Relaxed structures from a DFT study of the aqueous cleavage of the Si-N bond of SiF3-NHSiH3 (a cluster model of silicon nitride) by water (helped by H2SO4); 3 further explicit waters, its parts already together

They can include metastable forms and fragments. Learned potentials proposed many of the starting structures.

An intermediate (3 F, 14 H, 1 N, 8 O, 1 S and 2 Si atoms, singlet), relaxed in B3LYP-D4 in a continuum of water:
29
pbc="F F F"
F 0.098 -2.904 -0.555
Si -0.222 -1.42 -1.224
F -1.832 -1.777 -1.487
F 0.251 -1.88 -2.756
N -0.537 0.386 -1.879
Si -2.26 0.908 -2.103
O 2.059 -0.393 2.865
O -1.387 0.198 2.404
S -1.113 -1.055 1.73
O -2.201 -1.986 1.614
O 0.028 -1.795 2.467
O -0.54 -0.673 0.377
O 2.052 1.091 0.595
O 1.553 -0.917 -0.918
O -0.36 2.261 0.624
H -0.024 0.508 -2.761
H -2.82 0.158 -3.241
H -2.985 0.686 -0.842
H -2.204 2.352 -2.422
H 0.892 -1.198 2.632
H 2.846 -0.96 2.9
H -0.111 1.057 -1.224
H 1.783 -0.104 -0.338
H 1.221 1.642 0.618
H 2.775 1.677 0.323
H 2.18 0.189 2.071
H 2.137 -0.923 -1.695
H -0.818 1.701 1.282
H -0.461 3.171 0.942

An intermediate (3 F, 14 H, 1 N, 8 O, 1 S and 2 Si atoms, singlet), relaxed in B3LYP-D4 in a continuum of water:
29
pbc="F F F"
F 1.373 -0.163 2.059
Si -0.226 -0.797 1.835
F -1.8 -1.369 1.648
F -0.326 -0.998 3.453
N 0.386 -2.01 0.756
Si -0.535 -3.377 0.17
O 1.112 3.351 -0.066
O -0.635 0.766 1.284
S -1.951 1.448 0.743
O -2.957 1.397 1.78
O -1.507 2.799 0.406
O -2.348 0.69 -0.463
O 2.365 1.2 0.056
O -0.884 0.593 -2.507
O 1.197 -0.518 -1.568
H 2.071 0.749 0.896
H 0.423 -4.234 -0.574
H -1.146 -4.189 1.251
H -1.599 -2.933 -0.76
H 1.39 -2.181 0.839
H 0.149 3.168 0.075
H -0.006 0.145 -2.188
H -0.671 1.491 -2.82
H 1.835 2.121 -0.011
H 2.027 0.601 -0.679
H 1.18 3.76 -0.944
H -1.5 0.677 -1.67
H 1.708 -1.083 -2.171
H 0.873 -1.103 -0.831

An intermediate (3 F, 14 H, 1 N, 8 O, 1 S and 2 Si atoms, singlet), relaxed in B3LYP-D4 in a continuum of water:
29
pbc="F F F"
F -0.912 -2.074 -1.327
Si -0.697 -1.984 0.282
F -1.671 -2.864 1.24
F 0.446 -3.18 0.247
N -2.044 -0.599 0.306
Si -2.117 0.469 1.773
O 1.505 2.54 0.418
O 1.888 0.485 2.184
S 1.74 -0.886 1.706
O 0.317 -0.828 0.952
O 2.72 -1.242 0.684
O 1.606 -1.864 2.766
O -1.595 1.119 -1.992
O 0.992 1.492 -1.843
O 2.256 -0.719 -1.962
H -2.959 -1.038 0.142
H -3.513 0.945 1.87
H -1.193 1.592 1.546
H -1.758 -0.337 2.953
H 2.317 3.069 0.38
H 1.682 1.828 1.081
H -1.901 0.01 -0.527
H -0.005 1.345 -1.906
H -1.857 0.693 -2.825
H -2.088 1.956 -1.967
H 1.205 1.911 -0.921
H 1.471 0.579 -1.904
H 1.723 -1.443 -2.327
H 2.443 -0.973 -1.027
